DFT results

DD-r2SCAN gives iron at the zirconium position in monoclinic zirconia (ground-state configuration in each charge state) (remark: not checked against measurements) a (-1/-2) defect level above the top of the valence band of 4.03 eV, a pressure coefficient of ε(-1/-2) − E_V of 32 meV/GPa and a shift per unit pressure of the (-1/-2) trap depth measured from the conduction band edge, E_C − E_T of -30 meV/GPa.

B3LYP-D4/C-PCM with 12 explicit outer waters gives [Ni(S2O3)(H2O)5] (solvent: water) (octahedral, triplet, ligand bound by 1 S; ligand, in any protonation state: thiosulfate) a mean length of the bonds between Ni and ligand S of 2.466 Å, a d_avg(Ni–OH₂) of 2.119 Å, a number of H-bonds donated by the solute to the outer waters of 8 and a number of HOH···solute hydrogen bonds from the outer waters of 8.

HSE06 predicts that a vacancy of O next to interstitial H in HfSiO4 (space group I41/amd) (charge -2, spin 1/2, about C1 symmetry, nucleus: O with 1 Si at 1.62 Å and 2 Hf at 2.09 to 2.27 Å, 2.27 Å from the atom with the most spin) has a smallest-magnitude principal value of the ¹⁷O hyperfine tensor of -2.31 MHz, a ¹⁷O HFC principal value A_ii (second largest in magnitude) of -2.74 MHz, an oxygen-17 hyperfine interaction tensor eigenvalue farthest from zero of -14.0 MHz and a core contribution to the ¹⁷O Fermi contact term of 2.49 MHz.

r2SCAN-D4//ωB97X-D3(BJ) predicts that the gas-phase dissociation GaCl3(NH3) → GaCl3 + NH3 (remark: not checked against measurements) has a dissociation energy at 0 K of 1.32 eV.

RPBE//rev-vdW-DF2 gives AlF2I* dissociation to AlF2* + I* on the IrAl(110) surface exposing both Al and Ir (remark: this method puts whole depositions too far uphill; a pose with a barely broken bond is lower) a ΔE_rxn (species adsorbed separately) of -0.37 eV.

r2SCAN predicts that polar orthorhombic (Pca21) HfO2 with V on 12.5% of the cation sites and N on 6.25% of the anion sites (stress-free, one quasi-random Hf28V4O60N4 cell, lowest unconstrained path found for polarization reversal in 32 formula units) (remark: not checked against measurements) has an energy barrier for polarization reversal of 58.0 meV per formula unit.

r2SCAN predicts that an O atom (bonded to 2 In and 1 Zn; 3.53 Å from the defect) at an O vacancy (charge +2; the missing O was bonded to 2 In, 1 Ga and 1 Zn; nearest metals Ga at 2.1 Å, In at 2.4 Å, Zn at 2.6 Å, In at 2.8 Å and Zn at 3.2 Å) in amorphous InGaZnO4 (a-InGaZnO4) (remark: such values missed their lab check; a learned potential made the glass; includes a lasting rearrangement of the glass) has a C_Q(¹⁷O) of 5.03 MHz and a η_Q of 0.28.

r2SCAN-D4/SMD//B3LYP-D4 with 12 explicit outer waters gives [Ce(H2O)8]3+ + F- = [CeF(H2O)7]2+ + H2O (aqueous) (remark: the same calculation in ωB97M-V/SMD missed its lab check; the method's mean absolute error on like measurements is 1.9 log units; a structure keeps a stray imaginary mode; Ce's f orbital was held fixed, which can move it by several kJ/mol) a log K for binding at 25 °C of 3.8.